formula & space group & case & theory & binding energy of a single interstitial H atom [eV] & relaxation volume of one H interstitial [Å^3] & change in total cell magnetisation on addition of one hydrogen atom [Bohr magnetons] \\
\hline
Co$_{2}$Rh$_{2}$Ga$_{3}$Al & Pn$\bar{3}$m, No. 224 & H interstitial ($\mathrm{H_{i}}$) & r²SCAN & -0.96 & 4.6 & 0.09 \\
Al$_{3}$CrO$_{6}$ & R3, No. 146 & H interstitial ($\mathrm{H_{i}}$) & r2SCAN+U & -2.43 & 1.1 & 1 \\
TiMoC$_{2}$ & R$\bar{3}$m, No. 166 & H interstitial ($\mathrm{H_{i}}$) & r²SCAN & -1.26 & 3.9 & 0.00 \\
NaLa$_{4}$Pd$_{15}$ & R$\bar{3}$m, No. 166 & H interstitial ($\mathrm{H_{i}}$) & r²SCAN & 0.66 & 2.0 & -0.87 \\